Simulation summary

Compound, Space group, Case, Method, Remark, Result
gaseous ZrCpMe, -, name: (cyclopentadienyl)(methyl)zirconium, ωB97M-V//ωB97X-D3(BJ), not checked against measurements; a ground state's spin is unsure, adiabatic EA 0.38 eV; vertical detachment energy of the anion 0.38 eV
nickel monoaluminide, Pm-3m, [100] compression with full transverse and shear relaxation, DFT (r2SCAN), -, dilatation ΔV/V0 at an applied compressive strain of 0.8% -0.2 %; dilatation ΔV/V0 at an applied compressive strain of 2% -0.5 %; dilatation ΔV/V0 at an applied compressive strain of 4% -1.0 %; dilatation ΔV/V0 at an applied compressive strain of 6% -1.5 %; dilatation ΔV/V0 at an applied compressive strain of 8% -2.0 %; dilatation ΔV/V0 at an applied compressive strain of 10% -2.6 %
Si_Al at the RhAl(110)/α-quartz SiO2(0001) coincidence interface with O-terminated SiO2, -, "most open Al site substituted (one solute per 1.25 nm²), 10:6 commensurate cells, misorientation 0°, SiO2 strains 0.9% and -1.1%", DFT (r2SCAN), "not checked against measurements; an idealized interface, with no sites tried inside the SiO2; the partner has distorted", segregation energy from substitutional solution in the RhAl bulk (negative when the solute is bound) -0.65 eV
Cu(110) with one Cu atom 3.7 Å below the surface replaced by Ga, -, -, rev-vdW-DF2, -, Δz of Ga from the topmost clean-surface atoms (positive outward) -3.72 angstrom; deviation of the gallium atom from the regular lattice position 0.02 angstrom; closest gallium–copper contact distance 2.56 angstrom; Bader charge on Ga 0.26 e; Δr_max (host atoms) 0.06 angstrom
interstitial H near the interface of amorphous Al2O3 on β-Ga2O3(-201), -, "0.0 Å into the β-Ga2O3 from interface 2, bonded to 1 O at charge +1, bonded to 1 Ga at charge -1", DFT (r2SCAN), "one site in one model; one charge is only metastable; the H stays a proton, with its electrons on the stack's own atoms; the same calculation in HSE06 missed its lab check", ε(+1/0) − E_VBM(β-Ga2O3) 4.20 eV
"Kr–Hf pair (neutral atoms, isolated)", -, "pair energy minus the sum of the isolated-atom energies, lowest state found", scalar-relativistic LDA, "not checked against measurements; lacks spin-orbit coupling, which matters here", pair interaction energy at an interatomic distance of 3 Å -0.063 eV; pair interaction energy at an interatomic distance of 3.25 Å -0.077 eV; pair interaction energy at an interatomic distance of 3.5 Å -0.076 eV
hydrogenated amorphous carbon with 36 atomic percent hydrogen (simulated as C96H54), -, "one Xe atom, in the bottleneck ring (15 C) of one supercell, centered 0.39 Å from the nearest atom of the undistorted network, nearest contact 2.04 Å (Xe–C)", rev-vdW-DF2 on r²SCAN+rVV10 geometries, "not checked against measurements; the glass is a bond-switching model; the gas is partly an ion, which semilocal DFT favours", "energy barrier for permeation from the gas phase to the highest saddle point on the most favourable path through the glass 8.84 eV; diffusion energy barrier ΔE_diff (top of the easiest pathway through the glass, with the lowest-energy site as zero) 9.16 eV"
"vacancy-compensated Ca-doped ZrO2 (monoclinic, P21/c) with 3.12% Ca on cation sites and 1.56% vacancies on O sites", -, "in-plane lattice fixed to the polar phase's (001) plane at -3% biaxial strain, most stable orientation of this phase, one Zr31CaO63 special quasirandom structure", r²SCAN+rVV10, not checked against measurements, pseudocubic short-axis length 4.913 angstrom; intermediate-length cell edge in the pseudocubic setting 5.115 angstrom; longest pseudocubic lattice constant 5.418 angstrom
silver adatom on tantalum (110), -, -, transition-state theory on RPBE with r²SCAN+rVV10's prefactor, the same calculation in r2SCAN+rVV10 missed its lab check on barriers, "rate constant k_hop(25 °C) per path, easiest direction 1.1e+08 s⁻¹; rate constant k_hop(100 °C) per path, easiest direction 6.7e+08 s⁻¹; rate constant k_hop(250 °C) per path, easiest direction 5.5e+09 s⁻¹; rate constant k_hop(400 °C) per path, easiest direction 1.7e+10 s⁻¹"
"Sb–Ir pair (neutral atoms, isolated)", -, for the lowest-energy unrestricted determinant found, scalar-relativistic r²SCAN, -, ⟨S²⟩ at 0.4 Å 0.00; ⟨S²⟩ at 0.45 Å 0.00; ⟨S²⟩ at 0.5 Å 2.01; ⟨S²⟩ at 0.6 Å 1.00; ⟨S²⟩ at 0.7 Å 2.01; ⟨S²⟩ at 0.8 Å 2.01
"Lu-Ta co-doped m-HfO2 (P21/c), 3.12 cat% Lu and 3.12 cat% Ta", -, "zero external stress, random alloy modelled by one Hf30LuTaO64 SQS", DFT (LDA), -, mean static dielectric constant at fixed strain 17.6; lowest principal static κ at fixed strain 14.3; intermediate principal value of the clamped static dielectric tensor 18.3; maximum principal value of the clamped static dielectric tensor (constant strain) 20.3
fcc Al Σ9 (221)[1-10] symmetric tilt GB, -, -, DFT-PBEsol, not checked against measurements, work of separation 1.70 J/m2
electron-attachment-induced cleavage of vapor-phase SeHBr into neutral SeH and the atomic bromine anion, -, -, B2GP-PLYP-D3(BJ)//ωB97X-D3(BJ), not checked against measurements, 0 K thermochemical threshold energy -1.21 eV
vacuum-separated HfO2 (110) slab containing 7 cation layers and constructed from the monoclinic structure (space group P21/c), -, nothing adsorbed on either face, HSE06 on r²SCAN+rVV10 geometries, not checked against measurements; the k-mesh can miss a band edge, "electron affinity (EA) from the bulk conduction band minimum, higher-vacuum-level face 1.28 eV; electron affinity E_vac − EC (bulk EC, lower of the two faces' vacuum levels) 1.22 eV"
corundum (alumina), -, "F–H defect pair (F_O–H_i), charge -2, C1 symmetry, local vibrational mode: the 3rd highest of 3, a bend or wag of H across its bonds to Al and Al", DFT (r2SCAN), -, harmonic frequency 1003 1/cm; vibrational wavenumber in the harmonic approximation using a cell with 80 sites and a single k point 1010 1/cm
zinc blende boron phosphide, -, Cr interstitial (Cr_i), DD-RSH-CAM, a lower state may be missing; less sure for a partly filled d or f shell; a charge may not be stable; this method missed its lab check, E(2+/+) - E_VBM 0.21 eV; E_CBM - E(2+/+) 1.74 eV; E(0/-) - E_VBM 1.95 eV; E_CBM - E(0/-) 0.00 eV
a-In–Ga–Zn–O with cation ratio In:Ga:Zn = 1:3:2, -, "O atom (neighbours Ga at 1.86 Å (which has 3 O), Ga at 1.91 Å (4 O), In at 2.11 Å (5 O); 2.32 Å from the defect) at an O vacancy (charge +1; the missing O was bonded to 1 In, 1 Ga and 1 Zn; nearest metals Ga at 1.7 Å, Zn at 2.0 Å, In at 2.5 Å, Ga at 3.1 Å and In at 3.5 Å)", DFT (r2SCAN), not checked against measurements; a learned potential made the glass; this form is never the stable one in HSE06, ¹⁷O a_iso -68.7 MHz; principal ¹⁷O hyperfine coupling constant of smallest magnitude -59.1 MHz; ¹⁷O HFC tensor principal value of intermediate magnitude -59.6 MHz; principal ¹⁷O hyperfine coupling constant of largest magnitude -87.4 MHz
face-centered cubic platinum, -, "O_i migration, path: the lowest for long-range travel", DFT-PBEsol, this method missed its lab check, "migration barrier at a hydrostatic volumetric strain of -1.5% 1.612 eV; migration barrier at a hydrostatic volumetric strain of +1.5% 1.574 eV; activation energy for migration in the most favorable orientation, (111) biaxial strain of -2% 1.355 eV; activation energy for migration in the most favorable orientation, (111) biaxial strain of +2% 1.499 eV; Em under [100] uniaxial stress at -1% strain (most favourable orientation) 1.538 eV; Em under [100] uniaxial stress at +1% strain (most favourable orientation) 1.558 eV"
cadmoselite (cadmium selenide), -, substitutional F impurity at the Se site (F_Se), DD-RSH-CAM + a hydrogenic model with r²SCAN's band mass, "spin-orbit coupling matters here, and is left out; this method missed its lab check", E(+/0) - E_VBM 2.09 eV; E_CBM - E(+/0) 0.02 eV
"Ti–Ga pair (neutral atoms, isolated)", -, "pair energy minus the sum of the isolated-atom energies, lowest state found", scalar-relativistic PBE0, not checked against measurements, pair interaction energy at an interatomic distance of 1.2 Å 39.98 eV; pair interaction energy at an interatomic distance of 1.3 Å 26.08 eV; pair interaction energy at an interatomic distance of 1.4 Å 17.20 eV; pair interaction energy at an interatomic distance of 1.5 Å 11.37 eV; pair interaction energy at an interatomic distance of 1.6 Å 7.360 eV; pair interaction energy at an interatomic distance of 1.8 Å 2.627 eV
"pyridine adsorbed on bare Si(100), with buckled dimers (p(2×2))", -, "not dissociated, surface concentration 0.85E14 cm-2", RPA@PBEsol//r²SCAN+rVV10, the same calculation in CCSD(T)-corrected RPA+rSE missed its lab check, adsorbate binding energy Eb (more negative = stronger binding) -1.75 eV
self-trapped holes (a peroxide at charge +2) in amorphous InGaZnO4 (cooled at 3 K/ps), -, -, HSE06 (relaxed in HSE06), "a learned potential made the glass; not checked against measurements, and a related check on crystals missed", standard deviation over sites at the top of the valence band of the effective correlation energy U 0.45 eV
gaseous MoCpBr2⁻, -, "triplet, anion of: dibromo(cyclopentadienyl)molybdenum", PBE0-D3(BJ)//ωB97X-D3(BJ), -, ΔE_elec (quintet − triplet) 0.18 eV
bcc Mo(110) / 7.1 C atoms per nm² / bcc W(110) junction, -, "bottom layer first, strain at most 0.3%, close-packed rows parallel", DFT (r2SCAN), an idealized interface; a lower structure may exist, mean Bader partial charge of C in the interlayer -1.51 e; d_min(C-Mo) 2.04 angstrom; d_min(C-W) 3.57 angstrom
gas-phase reaction HfMe4 + NH3 → HfMe3(NH2) + CH4, -, -, ωB97M(2)//PBE0-D3(BJ), not checked against measurements; the barrier from the reactants' complex may be much higher, "ΔH‡ (298 K), one step, relative to separated reactants 33.0 kJ mol⁻¹"
"K–Rb pair (neutral atoms, isolated)", -, "collision treated classically, repulsive wall only, lowest state found, as a function of relative translational energy", scalar-relativistic CCSD(T), not checked against measurements, diffusion cross section at 100 eV 4.64 Å²; diffusion cross section at 300 eV 2.59 Å²; diffusion cross section at 1000 eV 1.22 Å²
Ba-doped antipolar orthorhombic Pbca HfO2 with 3.12% Ba on the cation sites and 1.56% charge-compensating O vacancies on the O sites, -, "in-plane lattice fixed to the polar phase's (111) plane at -1% biaxial strain, most stable orientation of this phase, one Hf31BaO63 special quasirandom structure", DFT (LDA), not checked against measurements, film energy relative to the polar orthorhombic phase (Pca2_1) film -23.4 meV per formula unit
the reaction CH3N(C)CH2CN(CH2)CH3* + O* → CH3N(C)CH2CN(CH)CH3* + OH* on Ni(111), -, -, RPBE//rev-vdW-DF2, not checked against measurements, reaction energy for separately adsorbed reactants and products 0.21 eV
a-Si3N4 with an areal density of 4.3 per nm² for NH2 and 4.3 per nm² for NH, -, "MoCl5 adsorbed on a full inhibitor layer of pinacolborane (bound by HBpin + H* → BC6H12O2* + H2; 1.7 per nm²), less one molecule per cell,, lateral cell area: 1.16 nm²", r²SCAN+rVV10, not checked against measurements; one patch of a glass that a learned potential made; the slab has a lower form, molecular adsorption energy (negative if bound) -1.63 eV
uncovered (110) surface of TiO2 in the rutile structure, -, "etch step CF4(g) → CF3 (on 1 O and 1 Ti) + F (on 1 Ti) (CF4 breaking its C-F bond), lateral cell area of 1.15 nm²", HSE06-D3(BJ)//r²SCAN+rVV10, not checked against measurements; sensitive to the slab's thickness, "Ea from the adsorbed state 2.64 eV; transition state energy with respect to the separated reactants 2.34 eV; transition-state energy relative to the final state, ETS − EFS 3.95 eV; maximum energy climb along the reaction path, from any state to a later one 2.64 eV"
AlN(0001) with θ(NH2) = 0.75 and θ(NH3) = 0.25 per top-layer Al atom, -, "reaction N-H* + HfCl4 → N-HfCl3* + HCl, lateral cell area: 1.00 nm²", ωB97M-V//r²SCAN+rVV10, r2SCAN+rVV10 missed its lab check on barriers; the polar slab has an unscreened field, activation barrier relative to the adsorbed state 1.21 eV; ETS relative to the separated reactants -0.71 eV
"hydroxylated bixbyite In2O3(111), with 3.4 bridging OH per nm²", -, "band of the O-H stretch of OH bonded to three In (one mode per cell) at the reacting site after the step O-H* + MoO2Cl2 → O-MoO2Cl* + HCl, 1.8 nm² cell", DFT-PBEsol, such values missed their lab check in r2SCAN+rVV10; noisy force constants; the product may have lower forms, harmonic vibrational frequency 3680 1/cm